First-principles data

- gaseous HfF4(OH2), name: aquatetrafluorohafnium: ωB97X-D3(BJ) Hirshfeld charge q(Hf) 0.91 e, least positive Hirshfeld partial charge among the fluorine atoms -0.30 e, most positive Hirshfeld charge on a single F atom -0.28 e, Hirshfeld charge on the aqua ligand 0.24 e
- gaseous HfF3Cl⁻, doublet, anion of: chlorotrifluorohafnium: ωB97X-D3(BJ) Hirshfeld charge q(Hf) 0.44 e, q_Hirshfeld per F atom -0.35 e, Hirshfeld charge q(Cl) -0.39 e, Hirshfeld spin population on the Hf atom 0.90, per-atom F Hirshfeld spin population 0.02, Hirshfeld spin population on the Cl atom 0.04
- gaseous Hf(NEtMe)2, name: bis(ethylmethylamido)hafnium: ωB97X-D3(BJ) Hirshfeld charge q(Hf) 0.31 e, Hirshfeld charge on each ethylmethylamido ligand -0.16 e
- gaseous HfF3(NH2), name: amidotrifluorohafnium: ωB97X-D3(BJ) Hirshfeld charge q(Hf) 0.98 e, q_Hirshfeld per F atom -0.28 e, total Hirshfeld charge of the coordinated NH2 group -0.14 e
- gaseous HfCpF2⁺, singlet, cation of: (cyclopentadienyl)difluorohafnium: ωB97X-D3(BJ) Hirshfeld charge q(Hf) 1.12 e, Hirshfeld charge of the cyclopentadienyl ligand 0.33 e, q_Hirshfeld per F atom -0.23 e
- gaseous HfMe⁺, singlet, cation of: methylhafnium: ωB97X-D3(BJ) Hirshfeld charge q(Hf) 1.00 e, sum of Hirshfeld atomic charges over the CH3 ligand 0.00 e
- gaseous HfCl2(OMe)2⁺, doublet, cation of: dichlorodimethoxohafnium: ωB97X-D3(BJ) Hirshfeld charge q(Hf) 0.87 e, q_Hirshfeld per Cl atom -0.12 e, lowest Hirshfeld charge on a single methoxo ligand -0.03 e, maximum Hirshfeld charge among the OMe ligands 0.40 e, Hirshfeld spin population on the Hf atom 0.01, per-atom Cl Hirshfeld spin population 0.01
- gaseous HfCp2Me, name: bis(cyclopentadienyl)(methyl)hafnium: ωB97X-D3(BJ) Hirshfeld charge q(Hf) 0.42 e, least positive Hirshfeld charge on one cyclopentadienyl ligand -0.08 e, most positive Hirshfeld charge on one cyclopentadienyl ligand -0.07 e, sum of Hirshfeld atomic charges over the CH3 ligand -0.27 e, Hirshfeld spin population on the Hf atom 0.73, Hirshfeld spin population on each cyclopentadienyl ligand 0.13
- gaseous Hf(NH2)(NMe2)3, name: amidotris(dimethylamido)hafnium: ωB97X-D3(BJ) Hirshfeld charge q(Hf) 0.71 e, total Hirshfeld charge of the coordinated NH2 group -0.22 e, q_min (Hirshfeld, one NMe2 ligand) -0.18 e, most positive Hirshfeld fragment charge of a dimethylamido (NMe2) ligand -0.15 e
- gaseous HfF2Cl2⁺, doublet, cation of: dichlorodifluorohafnium: ωB97X-D3(BJ) Hirshfeld charge q(Hf) 1.13 e, q_Hirshfeld per F atom -0.20 e, q_Hirshfeld per Cl atom 0.13 e, Hirshfeld spin population on the Hf atom 0.00, per-atom F Hirshfeld spin population 0.00, per-atom Cl Hirshfeld spin population 0.50
- gaseous HfCl3(OAc)⁺, doublet, cation of: (acetato)trichlorohafnium: ωB97X-D3(BJ) Hirshfeld charge q(Hf) 0.85 e, least positive Hirshfeld partial charge among the chlorine atoms -0.07 e, most positive Hirshfeld charge on a single Cl atom 0.08 e, Hirshfeld charge on the acetato ligand 0.05 e, Hirshfeld spin population on the Hf atom 0.00, minimum Cl atomic spin population (Hirshfeld) 0.00
- gaseous HfCl3(OH)⁻, doublet, anion of: trichloro(hydroxo)hafnium: ωB97X-D3(BJ) Hirshfeld charge q(Hf) 0.37 e, least positive Hirshfeld partial charge among the chlorine atoms -0.37 e, most positive Hirshfeld charge on a single Cl atom -0.35 e, Hirshfeld charge on the OH ligand -0.28 e, Hirshfeld spin population on the Hf atom 0.87, minimum Cl atomic spin population (Hirshfeld) 0.03
- gaseous HfClBr⁻, doublet, anion of: bromochlorohafnium: ωB97X-D3(BJ) Hirshfeld charge q(Hf) -0.25 e, Hirshfeld charge q(Cl) -0.37 e, Hirshfeld charge q(Br) -0.38 e, Hirshfeld spin population on the Hf atom 0.98, Hirshfeld spin population on the Cl atom 0.01, Hirshfeld spin population on the Br atom 0.01
- gaseous HfHF, name: fluorohydridohafnium: ωB97X-D3(BJ) Hirshfeld charge q(Hf) 0.47 e, Hirshfeld charge q(H) -0.20 e, Hirshfeld charge q(F) -0.27 e
- gaseous Hf(NMe2)(OH)3⁺, doublet, cation of: (dimethylamido)trihydroxohafnium: ωB97X-D3(BJ) Hirshfeld charge q(Hf) 0.97 e, Hirshfeld charge on the NMe2 ligand 0.48 e, Hirshfeld charge per hydroxo ligand -0.15 e, Hirshfeld spin population on the Hf atom 0.03, Hirshfeld spin on the dimethylamide ligand 0.95, Hirshfeld spin population ρs of each hydroxo group 0.00
- gaseous HfCpH2⁺, singlet, cation of: (cyclopentadienyl)dihydridohafnium: ωB97X-D3(BJ) Hirshfeld charge q(Hf) 0.97 e, Hirshfeld charge of the cyclopentadienyl ligand 0.31 e, partial charge (Hirshfeld) per terminal H on the central Hf -0.14 e